Simulation summary

Crystal	Symmetry	Case	Functional	Remark	Result
rhombohedral Zr$_2$BBr$_2$	R$\bar{3}$m	-	r2SCAN+rVV10	-	formation energy -1.35 eV atom⁻¹
rhombohedral La$_4$Pt$_3$ intermetallic	R$\bar{3}$c	-	r2SCAN meta-GGA	-	intraband plasma energy at the r2SCAN level 1.89 eV; electrical resistivity of a square nanowire 8 nm wide at 300 K (r2SCAN) 195.7 μΩ·cm; r2SCAN electron-phonon resistivity at 77 K in the Ziman approximation 42.47 μΩ·cm; τ$_{Drude}$ (300 K, r2SCAN) 7.3 fs; r2SCAN phonon-limited TCR at 300 K 0.339 % per K; resistivity anisotropy ρ$_{max}$/ρ$_{min}$ 1.19
BaGe2	Pnma	-	r2SCAN, of the electrons alone, at long wavelengths	-	birefringence Δn 0.106; refractive index 3.396
orthorhombic AgCdGaTe$_3$ (silver cadmium gallium telluride)	C222$_1$	-	an optimally tuned hybrid with spin-orbit coupling	-	computed energy gap 1.28 eV
orthorhombic Ca$_4$Bi$_6$O$_{13}$ (calcium bismuth oxide)	Amm2	-	a photodiode's simulation (drift-diffusion, with HSE06's gap and AMSET on r2SCAN's bands)	-	photodetector bandwidth 1.82 GHz; bandwidth-efficiency product 1.82 GHz; saturation photocurrent density 309.2 A/cm²; photodiode quantum efficiency (QE) at 355 nm 100 %
trigonal TlSn$_2$Se$_3$ (thallium tin selenide)	P$\bar{3}$m1	-	r2SCAN+rVV10	-	spin polarization of the current (negative for minority spin) 0.00 %; rms electron velocity at the Fermi level 5.01 10⁵ m/s; ω$_p$,min over all directions 3.52 eV; resistivity scaling figure of merit ρ$_0$ × λ 19.7 10⁻¹⁶ Ω m²; resistivity–mean free path product along the most favorable axis 18.2 10⁻¹⁶ Ω m²; resistivity times electron mean free path along the axis where the product is largest 20.6 10⁻¹⁶ Ω m²
tetragonal ordered In$_{0.75}$Ga$_{0.25}$Sb	I$\bar{4}$2m	-	HSE06+D3	-	computed energy gap 0.67 eV
tetragonal TiV$_2$N (titanium vanadium nitride)	P4/nmm	-	r2SCAN meta-GGA	-	C* 4; CIELAB lightness 78; red–green coordinate a* 0.00; b* value 4; plasma energy (minimum over polarisation directions) 1.93 eV; ratio of the second-largest to the largest principal plasma energy 0.91
monoclinic Cu$_2$HgGeSeS$_3$	Cm	-	HSE06 hybrid DFT	-	computed smallest valence-to-conduction band separation at the same k-point 0.98 eV
MnPd2As	Fm-3m	-	r2SCAN, for the best-conducting or the mean polarisation	above a zero of ε1 at 1.35 eV that is too damped to count	E$_{pl}$ of the lowest plasmon mode (best-conducting or average polarization) 12.51 eV
rhombohedral NiPdF$_6$ (nickel palladium fluoride)	R$\bar{3}$	(01$\bar{1}$5) surface	r2SCAN+U	-	surface energy 0.69 J/m2
orthorhombic barium hydride	Pnma	-	r2SCAN meta-GGA	-	net magnetic moment μ 0.00 Bohr magnetons per atom